First-principles data

| Crystal | Space group | System | Theory | Remark | Result |
|---|---|---|---|---|---|
| Pd3PtO2Cl4 | C2/m, monoclinic | - | MACE-MPA-0 (machine-learned potential) | - | bulk elastic modulus 26 GPa |
| Ti4Co5Cu (110) | P4/mmm, tetragonal | 8.4-Å-thick slab | DFT-HSE06 | doubtful: it includes the strain energy of another functional's geometry | specific surface energy 1.98 J m-2 |
| Ti5Cr3N8 | P4mm, tetragonal | C_N (site 7 of 8), C doping level: 12.5% | vdW-DF2 | - | average DOS within approximately ±0.4 eV of the Fermi level 0.489 states/eV per atom; degree of spin polarisation around EF 10.20 %; total magnetic moment per cell 5.867 μB; largest local magnetic moment (spin contribution) 2.139 μB |
| BaAg2GaGe | - | (100) surface slab, thickness ≈ 9 Å, indices referred to the ordered cell, Au substituted for the outermost Ag | DFT-HSE06 | - | work function φ 3.57 eV |